{"compound": "amorphous Al2O3 with 7.2 OH per nm²", "system": "reaction MoF6 → MoF5* + F* at a full inhibitor layer of (dimethylamino)trimethylsilane (bound by SiMe3(NMe2) + H* → SiC3H9* + C2H7N; 2.7 per nm²), 1.11 nm² cell", "method": "r2SCAN+rVV10", "remark": "not checked against measurements; one patch of a glass that a learned potential made; the slab has a lower form", "energy of the transition state with respect to the separated reactants [eV]": 1.66, "activation energy E_a referenced to the adsorbed state [eV]": 2.20, "increase in TS energy caused by the inhibitor, relative to the uninhibited surface, each at its best site [eV]": 3.46, "reaction energy to the adsorbed products, relative to the separated reactants [eV]": -0.27}
{"compound": "(101) surface of α-cristobalite SiO2 with a single-silanol density of 4.9 nm⁻²", "system": "etch step (*O)2ZrF2 + HF(g) + H2O(g) → (*O)ZrF3···*OH + H2O(g) (HF adding across the Zr-O back bond, with H2O as the proton's relay; once the site has reacted with 1 HF; Zr in place of the reacting Si atom; the site also has a dative bond to *OH), in-plane cell area of 1.63 nm²", "method": "RPBE//r2SCAN+rVV10", "remark": "r2SCAN+rVV10 missed its lab check on barriers", "energy of the transition state with respect to the infinitely separated reactants [eV]": -0.72}
{"compound": "amorphous HfO2 with 6.7 OH/nm²", "system": "reaction [C6H6N]* + MoO2Cl2 → Cl* + [C6H6N]MoO2Cl at a full inhibitor layer of aniline (bound by aniline + OH* → C6H6N* + H2O; 4.2 per nm²), less one molecule per cell,, supercell area of 1.19 nm²", "method": "optB88-vdW//r2SCAN+rVV10", "remark": "not checked against measurements; from a constrained structure, not a true saddle; one patch of a glass that a learned potential made; the constraint may raise the top", "energy of the transition state with respect to the separated reactants [eV]": -0.14, "activation energy E_a referenced to the adsorbed state [eV]": 1.00}
{"compound": "W(110) (clean surface)", "system": "reaction HfCp(NMe2)3 → C11H22HfN3* + H* (by C-H scission; HfCp(NMe2)3 = (cyclopentadienyl)tris(dimethylamido)hafnium) at a full inhibitor layer of hexanethiol (bound by HexSH → C6H13S* + ½ H2; 6.1 per nm²), supercell area of 1.48 nm²", "method": "rev-vdW-DF2//r2SCAN+rVV10", "remark": "not checked against measurements; from a constrained structure, not a true saddle; other bonds change too; the inhibitors move aside, over an unknown barrier", "energy of the transition state with respect to the separated reactants [eV]": 11.81, "activation energy E_a referenced to the adsorbed state [eV]": 12.14, "increase in TS energy caused by the inhibitor, relative to the uninhibited surface, each at its best site [eV]": 14.47}
{"compound": "Ru(0001) (clean surface)", "system": "reaction Ru(EtCp)2 → C14H17Ru* + H* (by C-H scission; Ru(EtCp)2 = bis(ethylcyclopentadienyl)ruthenium) at a full inhibitor layer of 1,2-ethanedithiol (bound by ethanedithiol → C2H5S2* + ½ H2; 3.2 per nm²), supercell area of 1.57 nm²", "method": "r2SCAN+rVV10", "remark": "not checked against measurements; the inhibitors move aside, over an unknown barrier", "energy of the transition state with respect to the separated reactants [eV]": 0.48, "activation energy E_a referenced to the adsorbed state [eV]": 1.27, "increase in TS energy caused by the inhibitor, relative to the uninhibited surface, each at its best site [eV]": 2.77}
{"compound": "Mo(110) (clean surface)", "system": "reaction [C2H5O]* + Hf(NMe2)4 → NMe2* + [C2H5O]Hf(NMe2)3 (Hf(NMe2)4 = tetrakis(dimethylamido)hafnium) at a full inhibitor layer of ethanol (bound by EtOH → C2H5O* + ½ H2; 5.9 per nm²), supercell area of 1.54 nm²", "method": "optB88-vdW//r2SCAN+rVV10", "remark": "not checked against measurements; an unconfirmed saddle", "energy of the transition state with respect to the separated reactants [eV]": 1.72, "activation energy E_a referenced to the adsorbed state [eV]": 2.59}
{"compound": "amorphous Si3N4 with 4.3 NH2 and 4.3 NH per nm²", "system": "reaction Mo(CO)6 → Mo(CO)5* + CO at a full inhibitor layer of butanal (bound by butanal → C4H8O*; 0.9 per nm²), 1.16 nm² cell", "method": "rev-vdW-DF2//r2SCAN+rVV10", "remark": "not checked against measurements; its edge-sharing tetrahedra may be unusually reactive; one patch of a glass that a learned potential made; the slab has a lower form", "energy of the transition state with respect to the separated reactants [eV]": 0.67, "activation energy E_a referenced to the adsorbed state [eV]": 1.13, "increase in TS energy caused by the inhibitor, relative to the uninhibited surface, each at its best site [eV]": 0.00, "reaction energy to the adsorbed products, relative to the separated reactants [eV]": 0.08, "overall reaction energy, separated reactants to separated products [eV]": 0.22}
{"compound": "bare TiN(100)", "system": "reaction Hf(NMe2)4 → C8H23HfN4* + H* (by C-H scission, on the surface's metal atoms; Hf(NMe2)4 = tetrakis(dimethylamido)hafnium) at a full inhibitor layer of butylphosphonic acid (bound by BuPO3H2 → PC4H10O3* + ½ H2; 5.6 per nm²), less one molecule per cell,, 1.78 nm² cell", "method": "r2SCAN+rVV10", "remark": "not checked against measurements; from a constrained structure, not a true saddle", "energy of the transition state with respect to the separated reactants [eV]": 3.01, "activation energy E_a referenced to the adsorbed state [eV]": 3.60, "increase in TS energy caused by the inhibitor, relative to the uninhibited surface, each at its best site [eV]": 5.07}